First-principles data

PBEsol run on tetragonal Sr₂Pd₄In₃Ga (No. 115), yttrium on the strontium site, substituted fraction x = 1/8 finished: DOS near EF (about ±0.4 eV) = 0.505 states/eV per atom
PET-OMAD-S (machine-learned potential) run on tetragonal NbV₅W₄(110) surface (No. 123), d_slab = 4.3 Å finished: E_surf = 2.8 J/m²
r2SCAN run on rhombohedral Ti₇VCN₇ (No. 160), arsenic on the nitrogen site (site 5 of 7), 14.3% As substitution finished: DOS near EF (about ±0.4 eV) = 0.487 states/eV per atom
PBEsol run on monoclinic CoAu₃Cu₂Sn₆(100) surface (No. 12), d_slab = 19.4 Å finished: work function φ = 4.7 eV
HSE06+D3 run on triclinic HgPF₆Br (No. 1) finished: calculated band gap = 3.3 eV
PBEsol+DMFT run on rhombohedral Cu₃P₂O₈ (No. 146), antimony on the phosphorus site (site 2 of 2), substituted fraction x = 1/4 (remark: not the ground state) finished: max. long-lived d moment (PM state) = 0.894 μB, highest instantaneous on-site magnetic moment of the d electrons = 0.955 μB
r2SCAN run on monoclinic HfZr₂Ti₃N₆ (No. 10), neutral carbon at an interstitial site, 24-site supercell finished: DOS near EF (about ±0.4 eV) = 0.352 states/eV per atom
HSE06 run on orthorhombic SrCaAuN(110) surface (No. 63), d_slab = 10.8 Å finished: CBM depth below vacuum = 2.2 eV
HSE06 run on RhPtSi (F-43m), neutral Si vacancy, 48-atom cell, from the pure elements (remark: doubtful: it includes the strain energy of another functional's geometry) finished: energy of formation = 5.3 eV
DSH run on tetragonal Ca₂TeF₂ (No. 139) finished: calculated maximum gap around the Fermi energy = 2.846 eV, calculated electronic gap between occupied and empty levels = 2.846 eV
SevenNet-l3i5 (machine-learned potential) run on triclinic GaAlSbAs (No. 1) finished: mean atomic volume = 27 Å^3/atom
SOGGA run on GeO2 (C2/m), (001) surface, 6.0 Å film finished: ionization potential = 8.3 eV
LAK run on monoclinic MgAgInSe₃(010) surface (No. 8), d_slab = 8.5 Å finished: CBM depth below vacuum = 4.0 eV
TM run on tetragonal ZrPd₅As (No. 123) finished: DOS near EF (about ±0.4 eV) = 0.374 states/eV per atom
PBEsol run on tetragonal dizirconium silicide (No. 140), magnesium on the zirconium site, substituted fraction x = 1/16 finished: substitutional energy = 1.7 eV
GFN1-xTB (tight binding) run on triclinic ordered Ge₂.₅Si₂.₅C (No. 1), neutral germanium vacancy defect (site 2 of 5), 48-site supercell finished: DOS near EF (about ±0.4 eV) = 0.193 states/eV per atom
HSE06 run on tetragonal MgPt₈(110) surface (No. 139), d_slab = 11.7 Å finished: DOS near EF (about ±0.2 eV) = 0.678 states/eV per atom
WC run on GaAlBAs3 (Cm), (010) surface, 9.4 Å film finished: CBM depth below vacuum = 4.3 eV
HSE06 run on tetragonal Ca₄Pd₂N(100) surface (No. 139), d_slab = 11.7 Å (remark: doubtful: the k-mesh, or the interpolation on it, may be too coarse) finished: DOS near EF (about ±0.2 eV) = 0.348 states/eV per atom
r2SCAN run on corundum-type V2O3 (R-3c), Pt substituting for V, 1 in 16 finished: DOS near EF (about ±0.4 eV) = 0.446 states/eV per atom, spin polarization near the Fermi level = 96.53 %, net spin magnetic moment per cell = 27 μB, largest single-site spin moment (m_max) = 1.676 μB
SOGGA run on Fr2HCl (R-3m), neutral Fr vacancy, 28-atom cell finished: net spin magnetic moment per cell = 0.999 μB, largest single-site spin moment (m_max) = 0.070 μB
HSE06 run on tetragonal TiGeO₄ (No. 109), boron on the germanium site, substituted fraction x = 1/8 finished: calculated maximum gap around the Fermi energy = 3.144 eV, calculated electronic gap between occupied and empty levels = 0.000 eV
N12 run on infinite-layer SrCuO2 (P4/mmm) finished: DOS near EF (about ±0.4 eV) = 0.212 states/eV per atom, G_Hill = 68.35 GPa, E_VRH = 172.1 GPa, elastic constant C11 = 257.9 GPa, elastic constant C12 = 125.0 GPa, elastic constant C13 = 44.04 GPa
HSE12s run on CdHfF₆, (001)-oriented film, thickness of about 8 Å, with substitution of the outermost F by Cl finished: CBM depth below vacuum = 4.0 eV
PBEsol run on orthorhombic Y₃GeC (No. 63) finished: θD^el = 356.3 K
HSE06 run on monoclinic In₃Ga₄AlAs₈ (No. 8), neutral indium vacancy defect (site 1 of 3), 32-atom cell, chemical potentials of the pure elements (remark: doubtful: it includes the strain energy of another functional's geometry) finished: energy of formation = 4.1 eV
r2SCAN run on monoclinic Ag₂CuIn₄(001) surface (No. 12), d_slab = 16.2 Å finished: E_surf = 0.7 J/m²
MACE-MPA-0 (machine-learned potential) run on monoclinic Ti₆VFe₂Pt₃N₃ (No. 12) finished: mean atomic volume = 13 Å^3/atom
mBEEF run on LaTlI, atomically thin sheet finished: ionization potential = 4.3 eV
LC-ωPBE run on tetragonal AgCuHgSiSe₄ (No. 82), indium on the mercury site, substituted fraction x = 1/4 (remark: doubtful: the run may have ended in a false, metastable or unconverged electronic or spin state) finished: calculated maximum gap around the Fermi energy = 1.159 eV, calculated electronic gap between occupied and empty levels = 0.000 eV, net spin magnetic moment per cell = 0.500 μB, largest single-site spin moment (m_max) = 0.154 μB
r2SCAN run on tetragonal Au₂Ag (No. 141) finished: unit cell dimension a = 4.153 Å, c = 24.25 Å
r2SCAN run on rhombohedral ordered Cd₀.₈Zn₀.₂Se (No. 160) finished: mean atomic volume = 28 Å^3/atom